Calculated properties

crystal, system, functional, result
Sc-doped polar orthorhombic HfO2 (Pca2₁) with Sc on 6.25% of cation sites and charge-compensating vacancies on 1.56% of O sites, "on a (001) polar-phase template at -1% epitaxial strain, in its own energetically favored orientation, one Hf30Sc2O63 quasirandom configuration", r2SCAN+rVV10, mean atomic charge of Sc from Bader analysis 2.11 e; mean atomic charge of Hf from Bader analysis 2.73 e; mean atomic charge of O from Bader analysis -1.36 e
non-polar orthorhombic (Pbcn) Hf0.5Zr0.5O2 with Sc on 12.5% of the cation sites and W on 6.25% of the cation sites, "stress-free, one quasi-random Hf13Zr13Sc4W2O64 cell", r2SCAN+rVV10, mean atomic charge of Sc from Bader analysis 2.14 e; mean atomic charge of Hf from Bader analysis 2.73 e; mean atomic charge of Zr from Bader analysis 2.70 e; mean atomic charge of W from Bader analysis 3.15 e; mean atomic charge of O from Bader analysis -1.33 e
"(Sc, W):ZrO2, antipolar orthorhombic Pbca, Sc/(all cations) = 6.25%, W/(all cations) = 3.12%", "fully relaxed Zr29Sc2WO64 supercell, one special quasi-random structure", r2SCAN+rVV10, mean atomic charge of Sc from Bader analysis 2.14 e; mean atomic charge of Zr from Bader analysis 2.69 e; mean atomic charge of W from Bader analysis 3.14 e; mean atomic charge of O from Bader analysis -1.33 e